| crystal | symmetry | theory | remark | formation energy [eV/atom] |
|---|---|---|---|---|
| GaV2O6 | C2/m | WC | doubtful: it includes the strain energy of another functional's geometry | -2.2 |
| Co3MoSi2 | P4/mmm | DFT-PBEsol | - | -0.4 |
| Al2Ga3V3 | Pmmm | DFT (r2SCAN) | - | -0.2 |
| HfTe2I2 | P-1 | DFT (LDA) | doubtful: it includes the strain energy of another functional's geometry | -0.9 |
| Au2CuSb | Pmmm | hybrid DFT (HSE06) | doubtful: it includes the strain energy of another functional's geometry | 0.2 |
| Pd6AgAl2 | Fmmm | MS-B86bl | doubtful: it includes the strain energy of another functional's geometry | -0.6 |
| Al2Ga6P2Sb5As | Cm | PET-OMAD-S (machine-learned potential) | - | -0.2 |
| Ir3MoNb4 | I4/mmm | DFT (r2SCAN) | - | -0.3 |